## monoclinic Pb3SSeTe (C2/m)
HSE results
calculated direct band gap: 0.778 eV

## Zn8S5Se3 (R3m), neutral Zn vacancy (site 4 of 8), 48-atom cell
GGA-PBEsol results
calculated largest spacing between adjacent energy levels near the Fermi level: 1.381 eV
calculated energy of the lowest unoccupied state relative to the highest occupied state: 0.000 eV

## rhombohedral KRhO2 (R-3m)
HSE results
calculated largest spacing between adjacent energy levels near the Fermi level: 3.302 eV
calculated energy of the lowest unoccupied state relative to the highest occupied state: 3.302 eV

## tetragonal Ta3Mn (P4/mmm), (110) slab, t_film = 4.4 Å
BEEF-vdW results
mean density of states in a window of roughly ±0.2 eV centred on E_F: 1.131 states/eV per atom

## tetragonal SrNi2P2 (I4/mmm), (100) slab, t_film = 3.9 Å
r²SCAN results
remark: doubtful: the gap is so narrow that the bands may be crossed or inverted
calculated direct band gap: 0.453 eV

## tetragonal IrCo14Ni (P4/mmm), neutral point defect Ir(Co) (site 2 of 5), vs. pure elements, 32 atoms/cell
MACE-MPA-0 (machine-learned potential) results
formation enthalpy: 0.2 eV

## cubic Fe7Co (Fm-3m)
RPA@PBEsol results
remark: doubtful: it includes the strain energy of another functional's geometry
mixing energy relative to Fe and Co in the Fm-3m structure: 34.41 meV per atom

## Sr2CuO2Cl2 (I4/mmm), neutral Cl vacancy, 35-atom cell
optPBE-vdW results
mean density of states in a window of roughly ±0.4 eV centred on E_F: 0.098 states/eV per atom